Computed values

At the r2SCAN level, S on O's site next to a vacancy of Ga in beta-Ga2O3 [C2/m] (on the Ga site with 4 O neighbours at a mean 1.84 Å and the O site with 4 Ga neighbours at a mean 2.01 Å, net spin 1 μB at charge +2 and 0 μB at charge +1, in a metastable form at charge +2 and +1) (remark: it has rearranged away from the named sites; one charge is never the lowest (negative U); the same atoms are lower as another defect; such energies were too low in their lab check) shows a vertical luminescence energy for conduction-band electron capture, initial defect charge +2 of 0.95 eV.